| Crystal | Case | Functional | Remark | Initial-state In 3d binding-energy shift caused by the defect (one atom 3.1 Å from the defect's centre) [eV] | Initial-state O 1s binding-energy shift caused by the defect (one atom 3.1 Å from the defect's centre, the 3rd highest in value of 3 sorts there) [eV] | Initial-state O 1s binding-energy shift caused by the defect (one atom 3.1 Å from the defect's centre, the 2nd highest in value of 3 sorts there) [eV] | Initial-state O 1s binding-energy shift caused by the defect (one atom 3.1 Å from the defect's centre, the highest in value of 3 sorts there) [eV] | Initial-state Al 2p binding-energy shift caused by the defect (one atom 3.1 Å from the defect's centre) [eV] | Initial-state O 1s binding-energy shift caused by the defect (one atom 3.2 Å from the defect's centre, the lower in value of 2 sorts there) [eV] |
|---|---|---|---|---|---|---|---|---|---|
| amorphous Al2O3 on amorphous InGaZnO4 | O vacancy with added S (charge +2; 1.6 Å into the amorphous InGaZnO4 from the interface; nearest its centre are S at 0.0 Å, O at 1.7 Å and Ga at 2.3 Å) in a stack | PBEsol on HSE06 geometries | atoms' shifts narrowly missed their lab check; one small model of the interface | 0.45 | 0.34 | 0.55 | 0.78 | 1.13 | 0.42 |